Simulation summary

1. ordered Mg$_{0.25}$Hg$_{0.75}$Te (R3m): r2SCAN meta-GGA crystallographic density D$_{x}$ 6.728 g/cc, nearest-neighbor distance averaged over all atoms 2.829 Å, lattice parameter a 4.638 Å, average distance from the Mg site to its 4 nearest neighbors 2.807 Å
2. LaSrBa$_{10}$ (I4/mmm): DFT (PBEsol) crystallographic density D$_{x}$ 4.056 g/cc, nearest-neighbor distance averaged over all atoms 4.101 Å, lattice parameter a 6.710 Å, cell length c 29.09 Å, average distance from the Sr site to its 8 nearest neighbors 4.016 Å
3. IrCo$_{3}$Nb$_{4}$ (I4/mmm): r2SCAN meta-GGA crystallographic density D$_{x}$ 10.64 g/cc, nearest-neighbor distance averaged over all atoms 2.707 Å, lattice parameter a 5.587 Å, cell length c 7.406 Å, average bond length from Ir to its 12 closest atoms 2.736 Å, average bond length from Co to its 12 closest atoms 2.736 Å
4. Sn$_{2}$ZnHgAs$_{4}$ (I-4): r2SCAN meta-GGA crystallographic density D$_{x}$ 6.209 g/cc, nearest-neighbor distance averaged over all atoms 2.537 Å, lattice parameter a 5.996 Å, cell length c 11.95 Å, average distance from the As site to its 4 nearest neighbors 2.595 Å
5. RbCdSbBr₅Cl (P1): r2SCAN meta-GGA crystallographic density D$_{x}$ 3.745 g/cc, nearest-neighbor distance averaged over all atoms 2.794 Å, lattice parameter a 7.118 Å, length of lattice vector b 7.134 Å, cell length c 7.509 Å, average bond length from Cl to its 2 closest atoms 2.663 Å
6. In2GaAlP4 (P-4m2): r2SCAN meta-GGA crystallographic density D$_{x}$ 4.075 g/cc, nearest-neighbor distance averaged over all atoms 2.426 Å, lattice parameter a 4.011 Å, cell length c 11.40 Å, average distance from the P site to its 4 nearest neighbors 2.463 Å
7. Zr4CN3 (Pm-3m): r2SCAN meta-GGA crystallographic density D$_{x}$ 7.069 g/cc, nearest-neighbor distance averaged over all atoms 2.308 Å, lattice parameter a 4.617 Å, average distance from the C site to its 6 nearest neighbors 2.308 Å
8. Mg$_{3}$NP (Pm-3m): r2SCAN meta-GGA crystallographic density D$_{x}$ 2.736 g/cc, nearest-neighbor distance averaged over all atoms 2.248 Å, lattice parameter a 4.152 Å, average distance from the P site to its 12 nearest neighbors 2.936 Å
9. Bi$_{4}$Au$_{3}$AgCa$_{2}$Ba$_{2}$ (Cm): DFT (PBEsol) crystallographic density D$_{x}$ 9.225 g/cc, nearest-neighbor distance averaged over all atoms 3.003 Å, lattice parameter a 18.71 Å, length of lattice vector b 4.809 Å, cell length c 8.384 Å, ∠(a, c) of the conventional cell 115.6 deg
10. Pb$_{2}$Ti$_{3}$ZrO$_{4}$ (Amm2): r2SCAN meta-GGA crystallographic density D$_{x}$ 7.692 g/cc, nearest-neighbor distance averaged over all atoms 2.260 Å, lattice parameter a 5.023 Å, length of lattice vector b 5.021 Å, cell length c 12.21 Å, average bond length from Zr to its 4 closest atoms 2.098 Å
11. ScOBr (P4/nmm): r2SCAN meta-GGA crystallographic density D$_{x}$ 4.159 g/cc, nearest-neighbor distance averaged over all atoms 2.399 Å, lattice parameter a 3.609 Å, average distance from the Sc site to its 4 nearest neighbors 2.076 Å
12. PdSbSe (Pmn21): r2SCAN meta-GGA crystallographic density D$_{x}$ 7.555 g/cc, nearest-neighbor distance averaged over all atoms 2.615 Å, lattice parameter a 4.045 Å, length of lattice vector b 5.245 Å, cell length c 6.364 Å, average distance from the Pd site to its 6 nearest neighbors 2.654 Å [observed: PdSbSe (milotaite, P213): density 8.09 g/cm³ (calculated from X-ray cell)]